RPBE//r²SCAN+rVV10 predicts that initially bare bixbyite Y2O3(111), after replacing 1.5 O per nm² by 2 Br each (1.94 nm² cell) has an E_vac(modified) − E_vac(unmodified), each relative to the potential deep in the slab of 1.03 eV.

HSE06//r²SCAN+rVV10 gives diamond(111), with one H on each top C atom, after replacing 9.1 H per nm² by Cl (surface area of 0.88 nm² per cell) (remark: r2SCAN+rVV10 missed its lab check on level shifts) an E_vac(modified) − E_vac(unmodified), each relative to the potential deep in the slab of 2.32 eV.

HSE06//r²SCAN+rVV10 gives hexagonal La2O3(0001), clean at the outset, after O→Br exchange of 1.7 O per nm² with 2 Br per O removed (surface area of 1.20 nm² per cell) an E_vac(modified) − E_vac(unmodified), each relative to the potential deep in the slab of 1.40 eV.

r²SCAN+rVV10 gives initially bare Si(100), with buckled dimers (p(2×2)), after adsorbing 5.1 I per nm² (1.18 nm² cell) (remark: this method missed its lab check on level shifts) an E_vac(modified) − E_vac(unmodified), each relative to the potential deep in the slab of 0.13 eV.

r²SCAN+rVV10 gives Cl-adsorbed GaN(10-10) (θ = 2.0 Cl/nm², initially adsorbate-free surface) (surface area of 0.99 nm² per cell) an E_vac(modified) − E_vac(unmodified), each relative to the potential deep in the slab of 0.96 eV.

HSE06//r²SCAN+rVV10 gives the originally adsorbate-free (001) facet of anatase TiO2 after an uptake of 0.8 HF per nm² (surface area of 1.28 nm² per cell) (remark: a rebuilt layer, which a real surface needn't reach; the starting surface has a lower form) an E_vac(modified) − E_vac(unmodified), each relative to the potential deep in the slab of 0.52 eV.

r²SCAN+rVV10 predicts that the reconstructed clean β-Si3N4(0001) surface after replacement of 2.0 N atoms per nm² with 3 Br each (surface area of 1.50 nm² per cell) (remark: a rebuilt layer, which a real surface needn't reach) has an E_vac(modified) − E_vac(unmodified), each relative to the potential deep in the slab of 0.27 eV.

RPBE//r²SCAN+rVV10 gives initially bare α-quartz SiO2(0001), closed by siloxane bridges, after replacing 0.7 O per nm² by S (1.44 nm² cell) an E_vac(modified) − E_vac(unmodified), each relative to the potential deep in the slab of -0.02 eV.

r²SCAN+rVV10 gives Br-for-OH exchanged AlN(10-10) at 6.5 per nm², with one OH on each top Al and one H on each top N before the exchange (surface area of 0.93 nm² per cell) (remark: the starting surface has a lower form) an E_vac(modified) − E_vac(unmodified), each relative to the potential deep in the slab of 1.45 eV.

RPBE//r²SCAN+rVV10 predicts that H-terminated Ge(100)-(2×1), one H per dimer atom, after substituting Cl for 3.1 H per nm² (surface area of 1.28 nm² per cell) (remark: r2SCAN+rVV10 missed its lab check on level shifts) has an E_vac(modified) − E_vac(unmodified), each relative to the potential deep in the slab of 1.00 eV.

HSE06//r²SCAN+rVV10 predicts that hydroxylated monoclinic ZrO2(001), with 7.5 bridging OH per nm², after replacing 3.7 OH per nm² by Br (1.07 nm² cell) has an E_vac(modified) − E_vac(unmodified), each relative to the potential deep in the slab of 0.91 eV.

rev-vdW-DF2//r²SCAN+rVV10 predicts that Cl-substituted α-MoO3(010) (initially bare, 0.8 O replaced per nm², 2 Cl per replaced O) (surface area of 1.29 nm² per cell) (remark: a rebuilt layer, which a real surface needn't reach; the slab may be too thin) has an E_vac(modified) − E_vac(unmodified), each relative to the potential deep in the slab of -0.21 eV.

HSE06//r²SCAN+rVV10 predicts that reconstructed hydroxylated tetragonal SrTiO3(001) with SrO termination, μ2-OH bridging two Sr plus lattice OH, after substitution of 5.0 OH/nm² by Cl (surface area of 1.21 nm² per cell) (remark: a rebuilt layer, which a real surface needn't reach) has an E_vac(modified) − E_vac(unmodified), each relative to the potential deep in the slab of 1.77 eV.

r²SCAN+rVV10 gives F-substituted α-Al2O3(1-102) (initially bare, 4.1 O replaced per nm², 2 F per replaced O) (surface area of 1.22 nm² per cell) (remark: a rebuilt layer, which a real surface needn't reach) an E_vac(modified) − E_vac(unmodified), each relative to the potential deep in the slab of 1.56 eV.

HSE06//r²SCAN+rVV10 gives 4H-SiC(000-1), with one H on each top C atom, after adsorbing 2.0 O per nm² (0.98 nm² cell) (remark: a rebuilt layer, which a real surface needn't reach; on the hexagonally stacked one of this polytype's two terraces; r2SCAN+rVV10 missed its lab check on level shifts) an E_vac(modified) − E_vac(unmodified), each relative to the potential deep in the slab of 0.55 eV.

HSE06//r²SCAN+rVV10 predicts that MgO(100), starting from the clean surface, with 5.7 O per nm² each exchanged for 2 Cl (surface area of 1.41 nm² per cell) (remark: a rebuilt layer, which a real surface needn't reach) has an E_vac(modified) − E_vac(unmodified), each relative to the potential deep in the slab of 2.31 eV.